GeSi7Ta2W2 [I4mm, no. 107] was studied in PET-MAD-S 1.6 (machine-learned potential), where its average volume per atom equals 14 Å³/atom.
Within DFT-PBEsol, As2Ga4PSb [I-4, no. 82] (-1% uniaxial strain parallel to [110]) is found to have an average volume per atom of 23 Å³/atom.
AuCoIn3 [P3m1, no. 156] (pressurized to 6 GPa) was studied in MACE-MPA-0 (machine-learned potential), where its average volume per atom equals 19 Å³/atom.
Within DFT-HSE06, Pb2Sn2Se2TeS [Cm] (-1.6% uniaxial strain along [010]) (remark: doubtful: the cells may differ in a second way, such as a distortion that only some of them made, so their differences needn't come from the stated change) is found to have an average volume per atom of 29 Å³/atom.